DFT results

Ba2Pd6GeBi (space group C2/m) by r2SCAN -> electric field gradient Vzz at Ba 3.88 ×10²¹ V/m², EFG asymmetry parameter η at the Ba site 0.61, magnitude of CQ(Ba) 22.1 MHz, frequency of the uppermost Ba NQR line 11.7 MHz, electric field gradient Vzz at Ge -11.7 ×10²¹ V/m², EFG asymmetry parameter η at the Ge site 0.41
Nb2CS2 (space group R-3m) by r2SCAN+rVV10 -> electric field gradient Vzz at Nb -2.93 ×10²¹ V/m², EFG asymmetry parameter η at the Nb site 0.00, magnitude of CQ(Nb) 22.7 MHz, frequency of the uppermost Nb NQR line 3.78 MHz, electric field gradient Vzz at C 0.19 ×10²¹ V/m², EFG asymmetry parameter η at the C site 0.01
In3Te (space group R-3m) by r2SCAN+rVV10 -> electric field gradient Vzz at Te 9.50 ×10²¹ V/m², EFG asymmetry parameter η at the Te site 0.00
Ti7MoN8 (space group Fm-3m) by r2SCAN -> electric field gradient Vzz at Mo 0.00 ×10²¹ V/m²
NiPdB (space group Fdd2) by r2SCAN -> electric field gradient Vzz at Ni 1.64 ×10²¹ V/m², EFG asymmetry parameter η at the Ni site 0.65, magnitude of CQ(Ni) 6.42 MHz, frequency of the uppermost Ni NQR line 3.43 MHz, electric field gradient Vzz at Pd -3.59 ×10²¹ V/m², EFG asymmetry parameter η at the Pd site 0.67
MnRh2Zn6 (space group C2/m) by r2SCAN -> electric field gradient Vzz at Mn 5.23 ×10²¹ V/m², EFG asymmetry parameter η at the Mn site 0.03, magnitude of CQ(Mn) 41.7 MHz, frequency of the uppermost Mn NQR line 12.5 MHz, electric field gradient Vzz at Rh -2.80 ×10²¹ V/m², EFG asymmetry parameter η at the Rh site 0.87
ZrInGa2 (space group P4/mmm) by r2SCAN -> electric field gradient Vzz at Zr -1.99 ×10²¹ V/m², EFG asymmetry parameter η at the Zr site 0.00, magnitude of CQ(Zr) 8.48 MHz, frequency of the uppermost Zr NQR line 2.54 MHz, electric field gradient Vzz at In 11.1 ×10²¹ V/m², EFG asymmetry parameter η at the In site 0.00
Cs2PuI4Br2 (space group C2/m) by r2SCAN+U -> electric field gradient Vzz at Cs -1.35 ×10²¹ V/m², EFG asymmetry parameter η at the Cs site 0.28, magnitude of CQ(Cs) 0.112 MHz, frequency of the uppermost Cs NQR line 0.024 MHz, electric field gradient Vzz at I 19.9 ×10²¹ V/m², EFG asymmetry parameter η at the I site 0.24